Calculated properties

Within PET-OMAD-S (machine-learned potential), a neutral C vacancy (Vac(C)) (next to 1 Mo, 2 Ta and 3 V) in V₂TaMoC₄ (C2/m) (32-atom cell, chemical potentials of the pure elements) is found to have a formation energy E_f of -0.55 eV.